When a C atom (in C4H10Al; bonded to 3 H and C, and to Cu of the surface; one of 2 alike) of reacted AlEt3 (split into C4H10Al (on Cu and O) and C2H5O (with O from the slab, with no bond to the surface)) on clean Cu₂O(111) (coverage 0.81 per nm²) is calculated with r2SCAN+rVV10 (remark: another termination may be more stable; the surface is metastable, as it has a lower form; other products may be lower), the shortest bond length C-H is 1.09 Å, the longest bond length C-H is 1.13 Å, the bond length C-C is 1.54 Å, the bond length C-Cu (to the surface) is 2.23 Å and the height above the adsorbate-free surface's top heavy atom is 1.6 Å. When the Sr_Zr-N_O complex in monoclinic ZrO₂ (charge -1, on the O site with 3 Zr at 2.05 to 2.16 Å, atom: N with 1 O at 1.53 Å, 3 Zr at 2.08 to 2.53 Å and 1 Sr at 2.68 Å, part of the defect) is calculated with PBEsol ΔSCF on r2SCAN geometries (remark: such values missed their lab check), the core-level N 1s binding-energy shift (relative to N on O's site at charge -1) is 2.43 eV. When an isolated W adatom on Cu(110) under 1.5% biaxial tensile strain is calculated with transition-state theory on PBEsol with r2SCAN+rVV10's prefactor (remark: not checked against measurements; the adatom is metastable, as it's lower once it enters or rearranges the surface; functionals disagree on its spin; the prefactor is assumed, and may be tenfold off; only a scale, as the barrier is under 3 kT), the rate per path of exchange with a surface atom (250 °C) is 2e+11 s⁻¹ and the rate per path of exchange with a surface atom (400 °C) is 3.6e+11 s⁻¹. We ran PBEsol ΔSCF on r2SCAN+rVV10 geometries on a Si atom (in C4H12NSi; bonded to 2 H and N, and to Si of the surface) of reacted SiH2(NEt2)2 (split into C4H12NSi (on Si) and C4H10N (on Si)) on bare Si(100), with buckled dimers (p(2×2)) (coverage 0.42 per nm²) (remark: its lab check passed, but had no case like this; other products may be lower) and found that its core-level Si 2p3/2 binding energy (from the vacuum level of the adsorbate-free surface, calibrated to one measured line) is 106.05 eV and its core-level Si 2p3/2 binding-energy shift (relative to the substrate's own line) is 1.71 eV. When V_O near the SiO₂/Si(111) interface (2.4 Å into the amorphous SiO2 from interface 1, at a site bonded to 2 Si) is calculated with r2SCAN (remark: one site in one model; shallow levels aren't counted), the stable charge across the gap of Si is 0.00 e. We ran r2SCAN+rVV10 on the reaction Si-O + HF → Si-F + H-O of one molecule with one Si-O bond in glassy Y₂Si₂O₇ (at one 1.57 Å bond picked for a low transition state, with the attacked Si bonded to 4 O, and the leaving O to 1 Si and 2 Y at angles of 125° and 140° to the bond) (remark: barely checked against measurements; a learned potential made the glass; other bonds change too; probably about 0.2 eV too low, to judge by coupled cluster on molecules; the search is unsure in glasses with a metal; the highest of 2 saddles; the attacked bond doesn't fully break) and found that its transition-state energy (relative to the free gas and the empty glass) is -0.04 eV. We ran binary-encounter-Bethe (BEB) theory on G0W0 levels//ωB97X-D3(BJ) on gaseous MoBr(CO)2 (name: bromodicarbonylmolybdenum) (remark: not checked against measurements; a ground state's spin is unsure) and found that its total electron-impact ionization cross section at 10 eV is 0.363 Å², its total electron-impact ionization cross section at 12 eV is 1.50 Å², its total electron-impact ionization cross section at 15 eV is 3.57 Å², its total electron-impact ionization cross section at 20 eV is 6.90 Å², its total electron-impact ionization cross section at 30 eV is 11.6 Å² and its total electron-impact ionization cross section at 50 eV is 15.1 Å². When the band of the rock of NH2 bonded to Mo and N (mixed with the twist of NH2 bonded to Mo and N; bend of NH bonded to two Mo and N; one mode per cell) at the reacting site after the step N2H4 → NHNH2* + H* (N2H4 dissociates at a bond to H) on Mo(110) with 0.5 ML O in threefold hollows, (2×1) (1.1 nm² cell) is calculated with r2SCAN+rVV10 (remark: not checked against measurements; the product may have lower forms), the infrared intensity (per cell, field normal to the surface) is 0.0 km/mol. When the reaction O-H* + O-SnMe3* → (O)2SnMe2* + CH4 (later ligand exchange; following O-H* + SnMe4 → O-SnMe3* + CH4; the grafted Sn is bonded to one O of the surface) on amorphous SiO2 with 4.1 OH per nm² (1.45 nm² cell) is calculated with HSE06-D3(BJ)//r2SCAN+rVV10 (remark: one patch of a glass that a learned potential made), the calculated gap of the thin slab with its surface states (before the step) is 6.32 eV, the highest occupied level of the slab (before the step, relative to vacuum) is -7.68 eV, the lowest unoccupied level of the slab (before the step, relative to vacuum) is -1.36 eV and the calculated gap of the thin slab with its surface states (at the transition state) is 5.68 eV. We ran PBEsol on HSE06 geometries on the O_N-Mg_B complex in h-BN (at the measured lattice, charge -1, spin 1/2, about Cs symmetry, nucleus: N with 3 B at 1.44 to 1.51 Å and 1 Mg at 2.29 Å, 1.51 Å from the atom with the most spin) and found that its isotropic ¹⁴N hyperfine coupling a is 16.7 MHz, its axial ¹⁴N hyperfine coupling b (A∥ = a + 2b) is 1.74 MHz and its net spin on the atom (in its Voronoi cell) is 0.043 electrons. When the reaction Zr(CH3O)(MeCp)2* → Zr(CH3O)(MeCp)* + (MeCp)* on Al-terminated D023-ZrAl3(110) is calculated with rev-vdW-DF2 (remark: this method puts whole depositions too far uphill), the reaction energy (each species adsorbed separately) is -0.26 eV. We ran PBEsol ΔSCF on r2SCAN geometries on the Zr_Hf-Zr_Hf complex in monoclinic HfO₂ [P2₁/c] (charge 0, atom: O with 2 Zr at 2.15 to 2.25 Å and 2 Hf at 2.16 to 2.23 Å, 2.2 Å from the defect) (remark: such values missed their lab check) and found that its core-level O 1s binding-energy shift (relative to the same site in the perfect crystal) is -0.02 eV and its core-level O 1s binding-energy shift (relative to the mean over O's sites in the perfect crystal) is 0.22 eV. We ran r2SCAN molecular dynamics on one impact of a neutral 25 eV Ar atom on initially bare TiN(100), after 5.6 exchanges per nm² of N for O (incident along the normal, on a line that passes 1.02 Å from O at the top and 1.35 Å from Ti 0.2 Å below the top, slab at 0 K, depths below the host's highest atom, negative above it) (remark: one trajectory, not a mean) and found that its depth of the projectile (at 38.5 fs) is -0.50 Å, its depth of the projectile (at 75.9 fs) is -0.37 Å, its depth of the projectile (at 126.4 fs) is -1.50 Å, its depth of the projectile (at 157.3 fs) is -2.74 Å, its depth of the projectile (at 171.3 fs) is -3.35 Å and its depth of the projectile (at 199.4 fs) is -4.56 Å. We ran r2SCAN+rVV10 on H-terminated Ge(110) (one H per top Ge atom) with 4.4 H per nm² replaced by Cl (1.36 nm² cell) and found that its mean Bader charge before the modification (surface Ge bonded to 1 Cl of the added atoms) is 0.31 e, its mean Bader charge after the modification (surface Ge bonded to 1 Cl of the added atoms) is 0.46 e, its mean length of the intact back bonds to Ge before the modification (surface Ge bonded to 1 Cl of the added atoms) is 2.433 Å and its mean length of the intact back bonds to Ge after the modification (surface Ge bonded to 1 Cl of the added atoms) is 2.427 Å. When water-induced splitting of the B(OH)₂-OSi(OH)₃ cluster (borosilicate glass model) at its B-O linkage in aqueous medium (1 further explicit water, in pure water, associative path) is calculated with r2SCAN-D4/SMD//B3LYP-D4 (remark: this method missed its lab check), the Gibbs energy of the reactant complex relative to the separated reactants (25 °C) is 6.6 kJ/mol, the Gibbs energy of the first transition state relative to the separated reactants (B-O forms, 25 °C) is 37.2 kJ/mol, the Gibbs energy of the intermediate relative to the separated reactants (adduct, 25 °C) is 34.0 kJ/mol, the Gibbs energy of the second transition state relative to the separated reactants (B-O breaks and 2 H transfers, 25 °C) is 70.7 kJ/mol and the Gibbs energy of the product complex relative to the separated reactants (25 °C) is 10.3 kJ/mol. When the wet-etch step in which aqueous F⁻ breaks the Si-O bond of the SiO₂ cluster model Si(OSiH₃)(OH)₂-OSiH₃ (6 further explicit waters, etchant at 1 mol/L, associative path) is calculated with ωB97M-V/C-PCM//B3LYP-D4 (remark: this method missed its lab check), the Gibbs energy of the reactant complex relative to the separated reactants (25 °C) is 5.3 kJ/mol, the Gibbs energy of the first transition state relative to the separated reactants (Si-F forms, 25 °C) is 29.0 kJ/mol, the Gibbs energy of the intermediate relative to the separated reactants (adduct, 25 °C) is 10.6 kJ/mol, the Gibbs energy of the second transition state relative to the separated reactants (Si-O breaks, 25 °C) is 53.3 kJ/mol and the Gibbs energy of the product complex relative to the separated reactants (25 °C) is 20.6 kJ/mol. When an In atom (bonded to 5 O; 2.94 Å from the defect) at interstitial H (charge -1; as a hydroxyl; nearest metals In at 2.6 Å, In at 2.7 Å, In at 2.7 Å, In at 2.9 Å and In at 2.9 Å) in non-crystalline In₂O₃ is calculated with HSE06 on r2SCAN geometries (remark: such values missed their lab check, which had only other elements; a learned potential made the glass; metals trap two of the electrons, and in HSE06 such forms are almost never as stable as charge +1; includes a lasting rearrangement of the glass), the quadrupole coupling C_Q of ¹¹⁵In is -164 MHz. When the band of the bend of IrH bonded to 9 Ir (mixed with the skeletal bend at CH bonded to two C and Ir; the lower in wavenumber of 2 such; one mode per cell) at the reacting site before the step C5H5* + H* → CpH (earlier: CpH dissociates at a bond to H) on bare (111)-oriented Ir (1.0 nm² cell) is calculated with r2SCAN+rVV10, the share of the named motion in the band is 60 %. When the reaction Ru(dmpd)2* → Ru(CH3C(CH)CHC(CH2)CH3)(dmpd)* + H* on Ru(0001) precovered with 1.3 dmpd per nm² (1.59 nm² cell, dmpd: 2,4-dimethylpentadienyl) is calculated with harmonic transition-state theory on r2SCAN+rVV10//rev-vdW-DF2 (remark: the same calculation in rev-vdW-DF2 missed its lab check on clean surfaces' barriers; any barrier to entering the layer is left out; may be too fast, as any rise to the separated fragments isn't counted), the log10 of the reaction probability per collision from the gas (300 °C, if the layer doesn't block it) is 0.0. We ran LAK on r2SCAN geometries on an O atom (bonded to 1 In, 1 Ga and 1 Zn; 3.81 Å from the defect) at an O vacancy (charge 0; the missing O was bonded to 3 In and 1 Zn; nearest metals In at 2.0 Å, Zn at 2.4 Å, In at 2.5 Å, In at 2.5 Å and In at 3.0 Å) in amorphous In-Ga-Zn oxide (In:Ga:Zn = 1:3:6) (remark: such values missed their lab check; a learned potential made the glass; it may ionize in a larger cell) and found that its quadrupole coupling C_Q of ¹⁷O is 4.14 MHz. We ran r2SCAN+rVV10 on an F atom (bonded to Ta, and to Si of the surface; one of 2 alike) of intact adsorbed TaF5 on Si-terminated bare CoSi₂(111) surface (outermost trilayer Si-Co-Si) (coverage 0.91 per nm²) (remark: partly dissociated, with a bond stretched by over 18%) and found that its bond length F-Ta is 2.31 Å, its bond length F-Si (to the surface) is 1.69 Å and its height above the adsorbate-free surface's top heavy atom is 1.7 Å. When F on O's site next to F on O's site in cubic Y2O3 [Ia-3] (charge +1, spin 1/2, about C1 symmetry, nucleus: Y with 5 O at 2.21 to 2.35 Å and 1 F at 2.49 Å, 4.07 Å from the atom with the most spin, mean of 2 alike) is calculated with DD-PBE0 on HSE06 geometries (remark: hardly checked against measurements for such a metal; this charge is never the stable one; the orbital term is left out, and may be large; the isotropic part lacks core polarization), the isotropic ⁸⁹Y hyperfine coupling a is -30.7 MHz and the axial ⁸⁹Y hyperfine coupling b (A∥ = a + 2b) is -3.28 MHz. When the reaction HI* → H* + I* on Si-terminated Mo3Si(110) precovered with 6.7 I per nm² (1.35 nm² cell) is calculated with r2SCAN+rVV10//rev-vdW-DF2 (remark: not checked against measurements), the reaction energy (each species adsorbed separately) is -0.18 eV. We ran LDA on layered hexagonal (held flat) GaN with Zn on 8.33% of the cation sites and Hf on 8.33% of the cation sites (clamped to the wurtzite phase's (0001) plane at +2% biaxial strain, one quasi-random Ga40Zn4Hf4N48 cell) (remark: not checked against measurements) and found that its energy relative to the wurtzite film is 356.3 meV per formula unit. We ran HSE06 on the point defect Siᵢ in gallium aluminum arsenide (Ga₇AlAs₈) [F4̄3m] (an ordered alloy) (remark: a lower state may be missing; spin-orbit coupling matters here, and is left out; this method missed its lab check) and found that its transition level above valence band (+2/0) is 0.91 eV and its transition level below conduction band (+2/0) is 0.58 eV. We ran optB88-vdW//rev-vdW-DF2 on the reaction Cu(hfac)(vtms)(g) + [Al(N(CH3)2)3]2(g) → CuAl(s) + Al(N(CH3)2)2(hfac)(g) + vtms(g) + 2 HN(CH3)2(g) + 2 CH3NCH2(g) (hfac: hexafluoroacetylacetonate, vtms: vinyltrimethylsilane, SiC5H12) (remark: this method missed its lab check, putting depositions too far uphill) and found that its electronic reaction energy is 3.31 eV, its reaction free energy with each gas at 1 bar (200 °C) is -0.33 eV, its reaction free energy with each gas at 1 bar (300 °C) is -1.02 eV and its reaction free energy with each gas at 1 bar (400 °C) is -1.72 eV. We ran LC-ωPBE-D3(BJ)/SMD//B3LYP-D4 on rupture of the Si-O bond in the BSG cluster model Si(OH)₃-OB(OH)₂ by HF with H₃PO₄ (aq) (3 further explicit waters, etchant at 1 mol/L, its parts already together, associative path) (remark: this method missed its lab check) and found that its Gibbs energy of the reactant complex relative to the separated reactants (25 °C) is 19.9 kJ/mol, its Gibbs energy of the first transition state relative to the separated reactants (Si-F forms and 2 H transfers, 25 °C) is 66.7 kJ/mol, its Gibbs energy of the first intermediate relative to the separated reactants (adduct, 25 °C) is 21.2 kJ/mol, its Gibbs energy of the second transition state relative to the separated reactants (H transfer, 25 °C) is 30.9 kJ/mol, its Gibbs energy of the second intermediate relative to the separated reactants (adduct, 25 °C) is 18.0 kJ/mol and its Gibbs energy of the third intermediate relative to the separated reactants (adduct, 25 °C) is 23.7 kJ/mol. When a large two-dimensional adatom island on the (111) face of nickel silicide (NiSi₂) (fluorite structure, unreconstructed, Wulff shape at 0 K from the A step (close-packed, with a square microfacet), the B step (close-packed, with a triangular microfacet) and the open step along [11-2]) is calculated with LDA on rescaled PBEsol geometries (remark: the same calculation in r2SCAN+rVV10 missed its lab check; not converged with the slab's thickness or the k-mesh), the ratio of the island's greatest width to its least is 1.15, the share of the island's perimeter (taken by the A step) is 0.0 %, the share of the island's perimeter (taken by the B step) is 97 % and the share of the island's perimeter (taken by the open step along [11-2]) is 3 %. We ran r2SCAN on HSE06 geometries on the point defect Hg_Ga in gallium nitride (GaN) (charge 0, spin 1/2, about Cs symmetry, nucleus: Hg with 4 N at 2.17 to 2.32 Å, part of the defect, 2.32 Å from the atom with the most spin) and found that its net spin on the atom (in its Voronoi cell) is 0.072 electrons. We ran RPBE on a single Nb adatom on clean NiSi(010) (Pnma setting with b as the shortest axis) (including any reaction with the surface) (remark: the same calculation in r2SCAN+rVV10 missed its lab check; may include a change of the surface itself; it reacts with the surface, and a lower structure may well be missing; the thin slab distorts; the surface is metastable, as it has a lower form) and found that its binding energy against the free atom (positive if bound) is 6.15 eV. When the oxygen vacancy with an added hydrogen atom near the interface of SiO₂ deposited on the polar faces of GaN (2.5 Å into the amorphous SiO2 from interface 1, the Ga face, (0001), of GaN against SiO2) is calculated with HSE06 (remark: one site in one model; the passivant doesn't stay bonded at the defect; not checked against measurements), the binding energy (positive if bound) relative to interstitial H 3.9 Å into the amorphous SiO2 (Fermi level at the CBM of GaN) is 0.87 eV. When interstitial H near the amorphous Al₂O₃/β-Ga₂O₃(2̄01) interface (0.2 Å into the β-Ga2O3 from interface 1, bonded to 1 O at charge +1, bonded to 3 Al at charge -1) is calculated with HSE06 (remark: one site in one model; a metastable level; this method missed its lab check; includes rebonding), the vertical level above valence band of β-Ga2O3 (charge -1 to 0) is 0.82 eV, the relaxation energy after the vertical transition (charge -1 to 0) is 1.95 eV and the mass-weighted displacement ΔQ between the charge states (0/-1) is 2.8 amu^½ Å.